Computed values

Task: estimate the r2SCAN+D3(BJ) result for orthorhombic Ga1 In1 S3 (Cmc2₁, #36) (+1.2% biaxial strain in the (010) plane).
Answer: direction-averaged hole mass m_h (harmonic mean) 0.805 m0, strain energy per atom 2.683 meV atom⁻¹ and mean in-plane normal stress in the tension-positive convention 1.635 GPa

Task: estimate the GGA-PBEsol result for trigonal ordered Ga₀.₅Al₀.₅P₀.₅As₀.₅ (P3m1, #156) (+1.5% biaxial strain in the (0001) plane).
Answer: direction-averaged hole mass m_h (harmonic mean) 0.190 m0, strain energy per atom 4.896 meV atom⁻¹ and mean in-plane normal stress in the tension-positive convention 2.515 GPa

Task: estimate the HLE16 result for monoclinic C₁₈H₁₆O₄S₂ (P2₁/c, #14) (remark: doubtful).
Answer: direction-averaged hole mass m_h (harmonic mean) 8.792 m0

Task: estimate the GGA-PBEsol result for triclinic ordered AgSn₀.₅Si₀.₅Te₂ (P1, #1) (+4.5% uniaxial strain along [010], other dimensions held) (remark: doubtful: the gap is so narrow that the bands may be inverted).
Answer: direction-averaged hole mass m_h (harmonic mean) 0.284 m0

Q: What does MS-PBEl give for tetragonal Co1 Li5 O2 Se1 (P4/mmm, #123) (remark: doubtful)?
A: The direction-averaged hole mass m_h (harmonic mean) is 3.222 m0.

Task: estimate the MS-PBEl result for monoclinic C₇H₅ClO₂ (P2₁, #4) (remark: doubtful).
Answer: direction-averaged hole mass m_h (harmonic mean) 3.518 m0

Q: What does GGA-PBEsol give for 10H-ZnS (P6₃mc, #186)?
A: The direction-averaged hole mass m_h (harmonic mean) is 0.389 m0.
Experimentally, ZnS (phase not stated) has a hole mass of 0.58 m_e.

Task: estimate the GGA-PBEsol result for monoclinic Br1 I2 Na3 (Cc, #9) (P1 order with 56% unlike pairs) (remark: doubtful).
Answer: direction-averaged hole mass m_h (harmonic mean) 1.998 m0